{"compound": "ordered NaTa0.5Nb0.5O3", "space_group": "Amm2, no. 38", "method": "SevenNet-0 (machine-learned potential)", "formation energy [eV per atom]": -2.43}
{"compound": "intermetallic LaIn2", "space_group": "Imma, no. 74", "method": "PBE", "density of states within about 0.2 eV of the Fermi level [states/eV per atom]": 0.763}
{"compound": "AgInSeS", "space_group": "I212121, no. 24", "method": "PBE", "remark": "doubtful: the gap is so narrow that the bands may be crossed or inverted", "theoretical smallest direct gap [eV]": 0.135}
{"compound": "intermetallic TiTa3Ru4", "space_group": "Cmmm, no. 65", "method": "LDA", "density of states within about 0.2 eV of the Fermi level [states/eV per atom]": 0.923}
{"compound": "lanthanum scandium aluminum oxide (La2ScAlO6)", "space_group": "R-3, no. 148", "method": "rSCAN", "formation energy [eV per atom]": -3.78}
{"compound": "ordered In0.5GaAl0.5O3", "space_group": "R3, no. 146", "system": "-4.5% biaxial strain parallel to (0001), zero out-of-plane strain", "method": "LDA", "electron effective mass [electron masses]": 0.29}
{"compound": "chromium tungsten nitride (CrWN2)", "space_group": "R-3m, no. 166", "system": "lattice fixed to that of CrNbN2", "method": "HSE06", "theoretical band gap [eV]": 0.00}
{"compound": "magnesium zinc oxide (Mg2ZnO3)", "space_group": "Immm, no. 71", "method": "PBEsol", "lowest optical phonon at the zone centre (negative if imaginary) [cm⁻¹]": 159.4, "mean electronic relative permittivity": 3.790}